Computed values

dissociation of adsorbed N2O into NO* and N* on Ru(0001) bearing 1.3 1,5-cyclooctadiene per nm², 1.59 nm² cell, cod: 1,5-cyclooctadiene by r²SCAN+rVV10//rev-vdW-DF2 (remark: the same calculation in rev-vdW-DF2 missed its lab check on clean surfaces' barriers; the clean surface's value is doubtful; the clean surface's cell may differ in width) → ΔEa,app (covered − clean), with gas-phase reference states -0.12 eV
the reaction MoO2Cl2* + Al* → MoO2Cl* + AlCl* on Mo(321) precovered with 5.4 Al per nm², 1.11 nm² cell by optB88-vdW//rev-vdW-DF2 (remark: the same calculation in rev-vdW-DF2 missed its lab check on clean surfaces' barriers) → ΔEa,app (covered − clean), with gas-phase reference states 1.15 eV
reaction Rh(EtCp)(cod)* → Rh(EtCp)* + cod* on Rh(111) precovered with 5.7 CO per nm², 1.57 nm² cell, cod: 1,5-cyclooctadiene by r²SCAN+rVV10//rev-vdW-DF2 (remark: the same calculation in rev-vdW-DF2 missed its lab check on clean surfaces' barriers; the barrier may be too high, as the path starts above the reactants' lowest state; DFT didn't follow the whole path; the slab's lower magnetic state isn't used; the clean surface's value is doubtful) → ΔEa,app (covered − clean), with gas-phase reference states -0.71 eV
CH3CH2I* → C2H5* + I* on Ir(111) with 1.9 hfac ligands per nm² preadsorbed, 1.61 nm² cell, hfac: hexafluoroacetylacetonate by rev-vdW-DF2 (remark: this method missed its lab check on clean surfaces' barriers; the clean surface's cell may differ in width; further bonds break past the saddle) → ΔEa,app (covered − clean), with gas-phase reference states 0.04 eV